C<sub>10</sub>H<sub>4</sub>F<sub>2</sub>O<sub>2</sub>Se (Pnma, orthorhombic) was studied in rVV10 (remark: without LO-TO splitting), where its top optical phonon equals 3183 cm-1. Within r²SCAN, ScRu<sub>2</sub>Co (P4/mmm, tetragonal) is found to have a net moment of 0.54 μB/atom. Ca3MgO12 (C2) was studied in r2SCAN0, where its onset of strong absorption (10 per μm) equals 6.711 eV, its reflectance at 589 nm equals 6.212 %, its refractive index at 589 nm equals 1.664, its extinction coefficient at 589 nm equals 0.000, its refractive index at 193 nm equals 1.946 and its extinction coefficient at 193 nm equals 0.054. Within GGA-PBEsol, MnFePtNi<sub>5</sub> (Amm2, orthorhombic) is found to have a longitudinal speed of sound in a polycrystal of 5.771 km/s, a transverse speed of sound in a polycrystal of 3.138 km/s and an elastic Debye temperature of 463.0 K. Within revTPSS, Si<sub>7</sub>C (Pm, monoclinic) is found to have a density of states within about 0.2 eV of the Fermi level of 0.076 states/eV per atom. MgCu<sub>2</sub>SiS<sub>2</sub>TeSe (Cm, monoclinic) (Cm chemical order, 67% hetero-pairs) was studied in r²SCAN, where its lattice constant a equals 8.006 Å, its lattice constant b equals 7.960 Å, its lattice constant c equals 6.636 Å, its density equals 4.367 g/cm³ and its mean distance to the nearest neighbour equals 2.299 Å. Cs2FeBrF6 (I4/mmm) (-1.2% uniaxial strain along [110]) was studied in GGA-PBEsol, where its net moment equals 0.50 μB/atom. CuGeF<sub>4</sub> (C2/c, monoclinic) (at 3 GPa) was studied in AM05, where its net moment equals 0.17 μB/atom.